Fe4PdPtB4 in P4/m, spins ferromagnetic by DFT-LDA => density of states within about 0.4 eV of the Fermi level 0.768 states/eV per atom, spin polarisation near the Fermi level -29.06 %, largest spin moment on one atom 1.733 μB
intermetallic Nb8AlCr3Mo4 in Pm-3m by r²SCAN => density of states within about 0.4 eV of the Fermi level 0.893 states/eV per atom
tungsten molybdenum titanium telluride W2MoTiTe8 in P3m1 by MS2 => density of states within about 0.4 eV of the Fermi level 0.266 states/eV per atom
Ag2NiGeSe4 in I-4, spins antiparallel between neighbouring (110) planes by DFT-LDA => density of states within about 0.4 eV of the Fermi level 0.622 states/eV per atom, largest spin moment on one atom 0.000 μB